Calculations on In on W's site in WO3 [P21/c] with DD-RSH-CAM (remark: this charge state isn't settled) yield a closest indium–oxygen distance, charge state -3 of 2.05 angstrom and an In off-site displacement, q = -3 of 0.10 angstrom.
Calculations on vacant O site in amorphous Ga–Zn oxide (Ga:Zn = 2:1) with HISS (remark: a learned potential made the glass; not checked against measurements) yield a σ of the lowest one-hop vacancy barrier over sites, charge +2 of 0.57 eV.
With CCSD(T)//ωB97X-D3(BJ), we obtain for gas-phase negative ion formation via e⁻ + NbOF$_2$ → NbF$_2$ + O⁻ (remark: not checked against measurements; some of this molecule's thresholds have a large triples correction) a thermodynamic threshold energy at 0 K of 5.94 eV.
Calculations on the inward O diffusion step at the NiSi(111) surface terminated by Ni and Si (axes b < a < c, the most weakly bound atom of an adsorbed layer of 5.2 O atoms/nm² (4 per cell), with the others left on the surface, from its most stable site on the surface to that up to 2.15 Å deep) with r2SCAN+rVV10 on rescaled rev-vdW-DF2 geometries (remark: not checked against measurements; the layer reconstructs the surface, and other reconstructions may be lower; the saddle leads to a state with a displaced host atom) yield an overall classical barrier height (ZPE excluded) of 2.60 eV.